First-principles data

Our DFT code (LDA, rigid bands) predicts that Br|Ge3Si2|Br at −1.5% strain with 12×10¹² electrons per cm² has a Stark shift of the band gap of 162 meV and a capacitance equivalent thickness of 1.51 nm.

Our DFT code (LDA, charged gate) predicts that CN|Si2Ge2Si2|H at −3% strain with 11×10¹² electrons per cm² has a Stark shift of the band gap of -55 meV, a VG of -2.82 V and a capacitance equivalent thickness of 1.77 nm.

Our DFT code (LDA, rigid bands) gives a thin H–Si3–H layer compressed by 1% and carrying 1.5×10¹³ excess electrons per square centimeter a Stark shift of the band gap of -13 meV and a capacitance equivalent thickness of 1.71 nm.

r2SCAN meta-GGA gives F|Ge1Si1|H at +0.9% strain with 15×10¹² electrons per cm² a Stark shift of the band gap of 33 meV.

r2SCAN meta-GGA gives Br|Si3|H at +1% strain with 24×10¹² electrons per cm² a Stark shift of the band gap of 32 meV, a VG of 1.66 V and a capacitance equivalent thickness of 1.43 nm.

r2SCAN meta-GGA predicts that Br|Si2|CH3 at −1% strain with 19×10¹² electrons per cm² has a Stark shift of the band gap of 23 meV and a capacitance equivalent thickness of 1.40 nm.

Our DFT code (LDA, rigid bands) predicts that CN|Si2|H at +2.5% strain with 15×10¹² electrons per cm² has a Stark shift of the band gap of 13 meV, a VG of -2.44 V and a capacitance equivalent thickness of 1.75 nm.

r2SCAN meta-GGA gives H|Si5|Br at +0.5% strain with 20×10¹² electrons per cm² a Stark shift of the band gap of -139 meV and a capacitance equivalent thickness of 1.74 nm.

Our DFT code (LDA, charged gate) predicts that the H/Si2/H film (ε = +2.1%, ps = 2.5×10¹³ cm⁻²) has a Stark shift of the band gap of -5 meV and a capacitance equivalent thickness of 1.68 nm.

Our DFT code (LDA, charged gate) predicts that Br/Ge1Si4/H with an electron concentration of 1.2×10¹³ cm⁻² has a Stark shift of the band gap of 148 meV and a capacitance equivalent thickness of 1.52 nm.

Our DFT code (LDA, charged gate) predicts that H|Si2Ge1|H at +0.4% strain with 12×10¹² electrons per cm² has a Stark shift of the band gap of -83 meV and a capacitance equivalent thickness of 1.68 nm.

Quantum ESPRESSO (PBE, charged gate) gives H|Ge5|F at −0.5% strain with 6×10¹² holes per cm² a Stark shift of the band gap of -95 meV.